amorphous InGaZnO4 (cooled at 3 K/ps), hydroxyl's O at an O vacancy holding two H (charge +2) by LAK on r2SCAN geometries (remark: such values missed their lab check; a learned potential made the glass; some sites include a lasting rearrangement of the glass) => mean abs(C_Q) of ¹⁷O over 8 sites 5.41 MHz, ¹⁷O C_Q magnitude (min of 8 sites) 3.14 MHz, greatest magnitude of C_Q = e²qQ/h for ¹⁷O among 8 sites 7.09 MHz, SD (1σ) of abs(C_Q) for ¹⁷O over 8 sites 1.21 MHz